Computed values

Al4N2AsSb (Pmm2), -2% biaxial strain in the (100) plane / PET-OMAD-S (machine-learned potential) (remark: doubtful: it relaxed to a cell whose proportions differ from the given one's by over 8%) / elastic strain energy 3.704 meV/atom / average in-plane stress (tensile positive) -1.784 GPa
In4Ga3As4Sb3 (R3m), +1% biaxial strain in the (0001) plane / PBEsol / elastic strain energy 1.927 meV/atom / average in-plane stress (tensile positive) 1.118 GPa
3R-MoSe2, +2% uniaxial strain along [0001] / PET-OMat-S+D3(BJ) (machine-learned potential) / elastic strain energy 1.131 meV/atom / axial stress under uniaxial loading (tensile positive) 0.897 GPa
LaNiO3 (R-3c), +3% biaxial strain in the (0001) plane, other dimensions held / SevenNet-0 (machine-learned potential) / elastic strain energy 19.07 meV/atom / average in-plane stress (tensile positive) 8.573 GPa
Ni6VTa (Pmm2), +3.6% biaxial strain in the (010) plane, other dimensions held / PET-OMat-S (machine-learned potential) / elastic strain energy 43.02 meV/atom / average in-plane stress (tensile positive) 15.06 GPa
Ti4InPbN2 (P-6m2), -1.2% biaxial strain in the (0001) plane / MACE-MPA-0 (machine-learned potential) / elastic strain energy 3.848 meV/atom / average in-plane stress (tensile positive) -3.488 GPa
C10H24P2O4 (C2/m), +2% uniaxial strain along [001] / rVV10 / elastic strain energy 0.063 meV/atom / axial stress under uniaxial loading (tensile positive) 0.062 GPa
Na2BePbP2 (P3m1), -3% biaxial strain in the (0001) plane / PET-OMAD-S (machine-learned potential) / elastic strain energy 15.93 meV/atom / average in-plane stress (tensile positive) -4.149 GPa